DFT results

At the RPA@r²SCAN level, the tantalum germanide Ta$_2$Ge [I4/mmm, tetragonal] shows an enthalpy of formation of -0.2 eV/atom.
According to DFT-PBEsol, GaLaSeS [Pm, monoclinic] has an enthalpy of formation of -1.5 eV/atom.
According to DFT-r2SCAN, Sn$_2$ZrS$_3$Se$_3$ [R3, rhombohedral] (remark: doubtful: it includes the strain energy of another functional's geometry) has an enthalpy of formation of -0.8 eV/atom.
At the DFT-HSE06 level, Ga2TeSSe [No. 9] shows an enthalpy of formation of -0.6 eV/atom.
According to MACE-MPA-0 (machine-learned potential), Mn$_2$GeSe$_4$ [Cmmm, orthorhombic] (remark: not the ground state) has an enthalpy of formation of -0.4 eV/atom.
At the DFT-PBEsol level, the beryllium magnesium selenide BeMg$_3$Se$_4$ [I-42m, tetragonal] shows an enthalpy of formation of -1.1 eV/atom.
At the vdW-DF-C09 level, intermetallic TiOsIn$_2$ [F-43m, cubic] (remark: doubtful: it includes the strain energy of another functional's geometry) shows an enthalpy of formation of 0.2 eV/atom.
According to DFT-PBEsol, Sn$_3$In$_3$Sr$_2$BaH$_3$ [R3, rhombohedral] has an enthalpy of formation of -0.5 eV/atom.
At the DFT-PBEsol level, Zn$_3$CaS$_2$Se$_2$ [R3m, rhombohedral] shows an enthalpy of formation of -0.9 eV/atom.
According to DFT-PBEsol, Ti3Ge2Si4 [C222] has an enthalpy of formation of -0.6 eV/atom.
At the DFT-HSE06 level, Pd4AuGaP [P4/mmm] shows an enthalpy of formation of -0.6 eV/atom.
At the MACE-MPA-0 (machine-learned potential) level, Mg$_2$SrP$_2$O$_8$ [P-3, trigonal] shows an enthalpy of formation of -2.9 eV/atom.
At the rMS-RPBEl level, the palladium indium fluoride Pd$_2$InF$_8$ [C2/m, monoclinic] (remark: doubtful: it includes the strain energy of another functional's geometry) shows an enthalpy of formation of -1.5 eV/atom.
According to DFT-r2SCAN, the calcium platinum silver germanide CaPtAgGe$_2$ [I-4m2, tetragonal] has an enthalpy of formation of -0.5 eV/atom.
According to DFT-r2SCAN, the magnesium cadmium carbide Mg$_5$Cd$_3$C$_4$ [P-43m, cubic] has an enthalpy of formation of 0.4 eV/atom.
At the DFT (LDA) level, intermetallic ZnPd$_2$Cu [Fm-3m, cubic] shows an enthalpy of formation of -0.4 eV/atom.
At the DFT-HSE06 level, PdZnIn4 [P4/mmm] (remark: doubtful: it includes the strain energy of another functional's geometry) shows an enthalpy of formation of -0.3 eV/atom.
According to SCAN+rVV10, the potassium thallium sulfide KTlS$_2$ [P-6m2, hexagonal] has an enthalpy of formation of -0.7 eV/atom.
At the DFT-PBEsol level, the magnesium mercury oxide Mg$_3$HgO$_4$ [P3m1, trigonal] shows an enthalpy of formation of -2.0 eV/atom.
According to DFT-HSE06, intermetallic Ru$_5$RhAl$_6$ [P4/mmm, tetragonal] (remark: doubtful: it includes the strain energy of another functional's geometry) has an enthalpy of formation of -0.9 eV/atom.
At the SevenNet-l3i5 (machine-learned potential) level, SrGeN$_2$ [I-42d, tetragonal] shows an enthalpy of formation of -0.6 eV/atom.
At the DFT-HSE06 level, Y2TeS [R3m] shows an enthalpy of formation of -1.9 eV/atom.
According to GAM, BiIn$_6$Sb$_2$Te$_2$Se [C2/m, monoclinic] has an enthalpy of formation of 0.0 eV/atom.
At the PET-MAD-S 1.6 (machine-learned potential) level, the magnesium zinc sulfide MgZnS$_2$ [I-42d, tetragonal] shows an enthalpy of formation of -1.3 eV/atom.
At the DFT-r2SCAN level, BaTi2Ir2 [I4/mmm] shows an enthalpy of formation of -0.6 eV/atom.
At the DFT-PBEsol level, Ga2CO [I-42d] shows an enthalpy of formation of -0.6 eV/atom.
At the r²SCAN+SOC level, intermetallic Ta$_2$PtAg$_3$ [R-3m, rhombohedral] shows an enthalpy of formation of 0.4 eV/atom.
According to WC, the potassium sodium gold selenide KNa$_2$AuSe$_2$ [Pnnm, orthorhombic] (remark: doubtful: it relaxed to a cell whose proportions differ from the given one's by over 8%) has an enthalpy of formation of -0.9 eV/atom.
According to AM05, the yttrium ruthenium zinc silicide YRuZnSi$_2$ [I-4m2, tetragonal] has an enthalpy of formation of -0.7 eV/atom.
At the DFT-PBEsol level, intermetallic CaAu$_2$GaAl [I-4m2, tetragonal] shows an enthalpy of formation of -0.6 eV/atom.
At the DFT (LDA) level, Zn$_2$SnO$_4$ (dizinc stannate) [I-42d, tetragonal] (remark: doubtful: it includes the strain energy of another functional's geometry) shows an enthalpy of formation of -1.7 eV/atom.
According to DFT-r2SCAN, MgInAlSe3S [P1] has an enthalpy of formation of -1.1 eV/atom.